Computed values

Formula; Symmetry; System; Method; Frequency of the lowest Γ-point optical mode (negative values denote imaginary frequencies) [1/cm]
cubic methane; No. 217; P = 1 GPa; vdW-DF; 244.2